Calculated properties

crystal, symmetry, case, method, result
Mg3Zn3S2Te4, P1, -, PBEsol, shear modulus (Hill average) 18.17 GPa; Young's modulus (Hill average) 48.41 GPa; highest zone-centre vibration of the computed cell 349.8 cm⁻¹; energy of mixing from Zn3STe2 and Mg3STe2 in the Imm2 structure 34.43 meV/atom; Poisson's ratio (Hill average) 0.332; longitudinal speed of sound in a polycrystal 4.082 km/s
Hf₂SnSe₆, "P-3m1, trigonal", under biaxial strain of +1.5% in the (0001) plane, PET-MAD-S 1.6+D3(BJ) (machine-learned potential), volume 26 Å³ per atom